With HSE06 on r2SCAN geometries, we obtain for an O atom (bonded to 2 In and 2 Ga; 3.05 Å from the defect) at an O vacancy holding one H (charge +1; as H on metal; the missing O was bonded to 1 In and 2 Ga; nearest metals Ga at 1.7 Å, In at 2.1 Å, Ga at 2.3 Å, Ga at 3.2 Å and Ga at 3.4 Å) in amorphous In-Ga mixed oxide with a molar In-to-Ga ratio of 1:5 (remark: such values missed their lab check; a learned potential made the glass) a ¹⁷O NMR quadrupolar coupling parameter C_Q of 2.19 MHz. Calculations on an O atom (bonded to 1 Ga and 2 Zn; 2.96 Å from the defect) at an O vacancy with one H 2.2 Å away (charge -1; as H on metal; the missing O was bonded to 1 Ga and 3 Zn; the metals nearest to the vacant site are Zn at 1.5 Å, Zn at 1.9 Å, Zn at 2.1 Å, Ga at 2.3 Å and Ga at 3.4 Å) in amorphous Ga-Zn mixed oxide with a molar Ga-to-Zn ratio of 1:1 with HSE06 on r2SCAN geometries (remark: such values missed their lab check; a learned potential made the glass; the structure isn't a minimum in HSE06; metals trap two of the electrons) yield a ¹⁷O NMR quadrupolar coupling parameter C_Q of 5.03 MHz. With r²SCAN, we obtain for an O atom (bonded to 1 In and 3 Zn; 3.67 Å from the defect) at interstitial H (charge +1; as a hydroxyl; nearest metals Zn at 2.4 Å, Zn at 2.5 Å, Zn at 2.5 Å, In at 2.6 Å and Zn at 2.6 Å) in amorphous In-Zn mixed oxide with a molar In-to-Zn ratio of 1:2 (remark: such values missed their lab check; a learned potential made the glass) a ¹⁷O NMR quadrupolar coupling parameter C_Q of -2.15 MHz and an EFG asymmetry parameter η of 0.63. Calculations on an O atom (bonded to 3 Ga; 3.64 Å from the defect) (the higher in coupling of 2 such) at an O vacancy holding two H (charge +2; as one H on metal and a hydroxyl; the missing O was bonded to 3 Ga; nearest metals Ga at 1.9 Å, Ga at 2.3 Å, Ga at 2.5 Å, Ga at 2.7 Å and Ga at 2.9 Å) in non-crystalline Ga2O3 with HSE06 on r2SCAN geometries (remark: such values missed their lab check; a learned potential made the glass) yield a ¹⁷O NMR quadrupolar coupling parameter C_Q of 5.81 MHz. With LAK on r2SCAN geometries, we obtain for an O atom (bonded to 2 In and 2 Zn at 2.02 to 2.23 Å) in amorphous multicomponent oxide with In, Ga and Zn cations in a mole ratio of 5:1:6 (pristine structure from quench run 5) (remark: such values missed their lab check; a learned potential made the glass) a ¹⁷O NMR quadrupolar coupling parameter C_Q of 2.75 MHz. Calculations on an O atom (bonded to 2 In and 2 Zn; 3.27 Å from the defect) at an O vacancy holding one H (charge +1; as H on metal; the missing O was bonded to 1 In and 3 Zn; nearest metals Zn at 2.0 Å, Zn at 2.2 Å, In at 2.6 Å, Zn at 2.7 Å and Zn at 3.2 Å) in amorphous In-Zn mixed oxide with a molar In-to-Zn ratio of 1:5 with r²SCAN (remark: such values missed their lab check; a learned potential made the glass) yield a ¹⁷O NMR quadrupolar coupling parameter C_Q of -2.40 MHz and an EFG asymmetry parameter η of 0.84. Calculations on an O atom (bonded to 1 Ga and 2 Zn; 2.77 Å from the defect) at interstitial H (charge -1; as H on metal; nearest metals Zn at 1.6 Å, Ga at 2.9 Å, In at 3.0 Å, Zn at 3.0 Å and In at 3.5 Å) in amorphous In-Ga-Zn oxide (In:Ga:Zn = 2:1:2) with LAK on r2SCAN geometries (remark: such values missed their lab check; a learned potential made the glass; usually not the lowest form at this charge) yield a ¹⁷O NMR quadrupolar coupling parameter C_Q of 4.71 MHz. With HSE06 on r2SCAN geometries, we obtain for an O atom (bonded to 3 In; 3.10 Å from the defect) at two interstitial H from a split H2 (charge 0; as one H on metal and a hydroxyl; the metals nearest to either H are In at 1.8 Å, Zn at 2.3 Å, In at 2.6 Å, In at 2.8 Å and In at 3.2 Å) in amorphous In-Zn mixed oxide with a molar In-to-Zn ratio of 5:1 (remark: such values missed their lab check; a learned potential made the glass) a ¹⁷O NMR quadrupolar coupling parameter C_Q of 5.50 MHz. Calculations on an O atom (bonded to 1 In and 3 Zn at 1.93 to 2.14 Å) in amorphous In-Ga-Zn oxide (In:Ga:Zn = 2:1:3) (defect-free, quenched sample 5) with LAK on r2SCAN geometries (remark: such values missed their lab check; a learned potential made the glass) yield a ¹⁷O NMR quadrupolar coupling parameter C_Q of -1.53 MHz. Calculations on an O atom (bonded to 3 In and 1 Ga; 3.43 Å from the defect) at an O vacancy holding one H (charge +1; as H on metal; the missing O was bonded to 4 In; nearest metals In at 2.2 Å, In at 2.2 Å, In at 2.5 Å, In at 2.6 Å and Ga at 3.6 Å) in amorphous In-Ga mixed oxide with a molar In-to-Ga ratio of 2:1 with LAK on r2SCAN geometries (remark: such values missed their lab check; a learned potential made the glass) yield a ¹⁷O NMR quadrupolar coupling parameter C_Q of -2.13 MHz. With r²SCAN, we obtain for an O atom (bonded to 2 In and 2 Zn; 3.24 Å from the defect) at an O vacancy (charge +2; the missing O was bonded to 3 In; nearest metals In at 2.3 Å, In at 2.7 Å, In at 2.8 Å, Zn at 2.9 Å and Zn at 3.0 Å) in amorphous In-Zn oxide (In:Zn = 2:1) (remark: such values missed their lab check; a learned potential made the glass; includes a lasting rearrangement of the glass) a ¹⁷O NMR quadrupolar coupling parameter C_Q of 1.02 MHz and an EFG asymmetry parameter η of 0.24. With LAK on r2SCAN geometries, we obtain for an O atom (bonded to 3 In and 1 Ga; 3.98 Å from the defect) at interstitial H (charge -1; as H on metal; nearest metals In at 1.9 Å, In at 2.2 Å, Ga at 2.8 Å, Zn at 2.9 Å and In at 2.9 Å) in amorphous In-Ga-Zn oxide (In:Ga:Zn = 3:1:1) (remark: such values missed their lab check; a learned potential made the glass; usually not the lowest form at this charge) a ¹⁷O NMR quadrupolar coupling parameter C_Q of -1.47 MHz. Calculations on an O atom (bonded to 1 Ga and 2 Zn; 2.92 Å from the defect) at an O vacancy holding one H (charge +1; as H on metal; the missing O was bonded to 4 Zn; nearest metals Zn at 1.6 Å, Zn at 2.0 Å, Zn at 2.1 Å, Zn at 2.9 Å and Zn at 3.5 Å) in amorphous Ga-Zn mixed oxide with a molar Ga-to-Zn ratio of 1:5 with LAK on r2SCAN geometries (remark: such values missed their lab check; a learned potential made the glass) yield a ¹⁷O NMR quadrupolar coupling parameter C_Q of 5.11 MHz. With HSE06 on r2SCAN geometries, we obtain for an O atom (bonded to 1 In, 1 Ga and 2 Zn; 3.82 Å from the defect) at interstitial H (charge +1; as a hydroxyl; nearest metals Ga at 2.4 Å, Zn at 2.5 Å, Ga at 3.2 Å, Ga at 3.3 Å and In at 3.4 Å) in a-InGaZnO4 obtained at a quenching rate of 270 K ps⁻¹ (remark: such values missed their lab check; a learned potential made the glass) a ¹⁷O NMR quadrupolar coupling parameter C_Q of 2.61 MHz. Calculations on an O atom (bonded to 1 Ga and 3 Zn; 2.79 Å from the defect) at interstitial H (charge -1; as H on metal; nearest metals Zn at 1.6 Å, Zn at 1.8 Å, Zn at 2.6 Å, Ga at 2.9 Å and Ga at 3.4 Å) in amorphous In-Ga-Zn oxide (In:Ga:Zn = 1:3:6) with HSE06 on r2SCAN geometries (remark: such values missed their lab check; a learned potential made the glass; usually not the lowest form at this charge; includes a lasting rearrangement of the glass) yield a ¹⁷O NMR quadrupolar coupling parameter C_Q of 3.90 MHz. With LAK on r2SCAN geometries, we obtain for an O atom (bonded to 1 In and 2 Ga; 2.86 Å from the defect) at interstitial H (charge -1; as a hydroxyl; nearest metals In at 2.6 Å, In at 2.6 Å, Ga at 2.7 Å, Ga at 2.8 Å and Ga at 3.0 Å) in amorphous multicomponent oxide with In, Ga and Zn cations in a mole ratio of 1:2:1 (remark: such values missed their lab check; a learned potential made the glass; metals trap two of the electrons, and in HSE06 such forms are almost never as stable as charge +1; includes a lasting rearrangement of the glass) a ¹⁷O NMR quadrupolar coupling parameter C_Q of 4.14 MHz. With LAK on r2SCAN geometries, we obtain for an O atom (bonded to 1 Ga and 2 Zn; 3.45 Å from the defect) at an O vacancy holding one H (charge -1; as H on metal; the missing O was bonded to 1 Ga and 2 Zn; nearest metals Zn at 1.5 Å, Ga at 1.6 Å, Zn at 1.9 Å, Ga at 3.2 Å and Zn at 3.2 Å) in amorphous Ga-Zn mixed oxide with a molar Ga-to-Zn ratio of 1:2 (remark: such values missed their lab check; a learned potential made the glass; metals trap two of the electrons, and in HSE06 such forms are almost never as stable as charge +1; the sign means little, as η is near 1) a ¹⁷O NMR quadrupolar coupling parameter C_Q of 4.44 MHz. With LAK on r2SCAN geometries, we obtain for an O atom (bonded to 4 In at 2.10 to 2.29 Å) in amorphous In-Ga oxide (In:Ga = 1:2) (defect-free, quenched sample 5) (remark: such values missed their lab check; a learned potential made the glass) a ¹⁷O NMR quadrupolar coupling parameter C_Q of -2.90 MHz. With HSE06 on r2SCAN geometries, we obtain for an O atom (bonded to 1 Ga and 3 Zn; 3.36 Å from the defect) at an O vacancy (charge +2; the missing O was bonded to 1 Ga and 3 Zn; nearest metals Zn at 1.7 Å, Zn at 2.4 Å, Ga at 2.4 Å, Zn at 3.0 Å and Ga at 3.3 Å) in amorphous In-Ga-Zn oxide (In:Ga:Zn = 1:1:2) (remark: such values missed their lab check; a learned potential made the glass; includes a lasting rearrangement of the glass) a ¹⁷O NMR quadrupolar coupling parameter C_Q of 4.07 MHz. Calculations on an O atom (bonded to 3 Ga at 1.85 to 1.94 Å) in amorphous Ga-Zn mixed oxide with a molar Ga-to-Zn ratio of 5:1 (pristine structure from quench run 4) with LAK on r2SCAN geometries (remark: such values missed their lab check; a learned potential made the glass) yield a ¹⁷O NMR quadrupolar coupling parameter C_Q of 6.31 MHz. With HSE06 on r2SCAN geometries, we obtain for an O atom (bonded to 3 In and 1 Zn; 3.92 Å from the defect) at an O vacancy with one H 2.4 Å away (charge -1; as H on metal; the missing O was bonded to 2 In, 1 Ga and 1 Zn; the metals nearest to the vacant site are In at 1.5 Å, In at 1.8 Å, Zn at 2.6 Å, Ga at 2.9 Å and Zn at 3.7 Å) in amorphous multicomponent oxide with In, Ga and Zn cations in a mole ratio of 5:1:3 (remark: such values missed their lab check; a learned potential made the glass; it may ionize in a larger cell; metals trap two of the electrons, and in HSE06 such forms are almost never as stable as charge +1) a ¹⁷O NMR quadrupolar coupling parameter C_Q of -1.82 MHz. With r²SCAN, we obtain for an O atom (bonded to 2 Ga and 1 Zn; 2.82 Å from the defect) at an O vacancy holding one H (charge +1; as H on metal; the missing O was bonded to 2 In, 1 Ga and 1 Zn; nearest metals Ga at 1.8 Å, Zn at 2.1 Å, In at 2.2 Å, In at 2.5 Å and In at 3.4 Å) in amorphous multicomponent oxide with In, Ga and Zn cations in a mole ratio of 3:2:1 (remark: such values missed their lab check; a learned potential made the glass) a ¹⁷O NMR quadrupolar coupling parameter C_Q of 5.97 MHz and an EFG asymmetry parameter η of 0.24. With r²SCAN, we obtain for an O atom (bonded to 4 In; 2.85 Å from the defect) at an O vacancy holding one H (charge -1; as H on metal; the missing O was bonded to 4 In; nearest metals In at 1.9 Å, In at 1.9 Å, In at 2.2 Å, In at 2.7 Å and In at 3.9 Å) in amorphous In-Ga-Zn oxide (In:Ga:Zn = 4:1:1) (remark: such values missed their lab check; a learned potential made the glass; it may ionize in a larger cell; metals trap two of the electrons, and in HSE06 such forms are almost never as stable as charge +1) a ¹⁷O NMR quadrupolar coupling parameter C_Q of 3.56 MHz and an EFG asymmetry parameter η of 0.44. Calculations on an O atom (bonded to 2 In and 1 Zn at 1.88 to 2.16 Å) in amorphous In-Ga-Zn oxide (In:Ga:Zn = 2:3:1) (defect-free, quenched sample 5) with LAK on r2SCAN geometries (remark: such values missed their lab check; a learned potential made the glass) yield a ¹⁷O NMR quadrupolar coupling parameter C_Q of 2.55 MHz.